DFT results

Compound; Space group; Method; Calculated band gap [eV]
Zr6CoSn2; P-62m; r²SCAN; 0.0